Compound & Space group & Case & Theory & Remark & Result \\
\hline
orthorhombic ordered Sn0.5Ge0.5Se & Pmn2_1, No. 31 & - & rev-vdW-DF2 & - & hole effective mass (harmonic mean over directions) 0.225 m₀ \\
proustite (Ag3AsS3) & - & - & LDA & - & hole effective mass (harmonic mean over directions) 0.470 m₀ \\
CaLa4HgSe8 & I-4 & - & PBE & doubtful & hole effective mass (harmonic mean over directions) 0.327 m₀ \\
cubic GaK2BO4 & F-43m, No. 216 & - & MS2 & doubtful & hole effective mass (harmonic mean over directions) 2.135 m₀ \\
α-SnCsI3 & Pm-3m, No. 221 & - & r2SCAN & - & hole effective mass (harmonic mean over directions) 0.046 m₀ \\
tetragonal NbSn2InO6 & P4/mmm, No. 123 & - & r2SCAN & doubtful & hole effective mass (harmonic mean over directions) 0.672 m₀ \\
orthorhombic Ta2O5 & Pmmn, No. 59 & -0.5% (100) biaxial strain & PBEsol & - & hole effective mass (harmonic mean over directions) 2.132 m₀; total energy per atom referenced to zero strain 1.118 meV/atom; mean in-plane stress (negative in compression) -2.439 GPa \\
trigonal ordered W0.5Mo0.5SSe & P3m1, No. 156 & (0001) in-plane biaxial strain of -3.6%, no out-of-plane cell relaxation & PBE+D3(BJ) & doubtful: the gap is so narrow that the bands may be inverted & hole effective mass (harmonic mean over directions) 0.851 m₀ \\